1. Ag4CuAuV2Te8 [I-4m2]: DFT-LDA (remark: doubtful) conduction-band effective mass 1.44 m_0
2. PdAg2GaF6(1 1 0) slab [P-1], 6.5 Å slab: r2SCAN meta-GGA electronic DOS in a window of about ±0.2 eV centered on the Fermi energy 0.388 states/eV per atom
3. Mg2IrZn2(0 0 1) slab [C2/c], 6.6 Å slab: r2SCAN+SOC (remark: doubtful: it includes the strain energy of another functional's geometry) γ_surf 1.3 J m⁻²
4. ZrW2MoN2 [P4mm], B-on-N substitution (B_{N}) (next to 1 Mo and 5 W), 25% B doping: r2SCAN meta-GGA electronic DOS in a window of about ±0.4 eV centered on the Fermi energy 0.592 states/eV per atom
5. MnAl(1 0 1) slab [I4_1/amd], 6.6 Å slab: GGA-PBEsol γ_surf 2.5 J m⁻²
6. Ca2La2Pd2CuAg [Cm]: r2SCAN meta-GGA B_0 53 GPa
7. BaZnO2(0 1 0) slab [Pna2_1], 11.0 Å slab: GGA-PBEsol E_vac − E_VBM 3.8 eV
8. TiNbWN3 [P3m1], neutral Nb-on-Ti antisite defect (Nb_{Ti}), 24-atom simulation cell: SCAN electronic DOS in a window of about ±0.4 eV centered on the Fermi energy 0.177 states/eV per atom
9. K2HSBr [P2_1/m], Ba-on-K substitution (Ba_{K}) (7-fold site), 1-in-12 replacement: SOGGA (remark: doubtful: the moment doesn't fit the electron count, so bands are partly filled on this k-mesh) net μ_spin per cell 0.887 μB, largest single-site spin moment (m_max) 0.037 μB
10. BaSrPt2Al12 [I4/mmm]: GGA-PBEsol ΔH_f -0.5 eV per atom
11. Hf3Pd3Zn2 [P6_3/mcm], In-on-Zn substitution (In_{Zn}), 1-in-8 replacement: GGA-PBEsol substitution energy 0.0 eV
12. NbW2S5Te, neutral W vacancy (V_{W}) (next to 4 S and 2 Te) in a sheet, 27-atom simulation cell: GGA-PBEsol electronic DOS in a window of about ±0.4 eV centered on the Fermi energy 0.423 states/eV per atom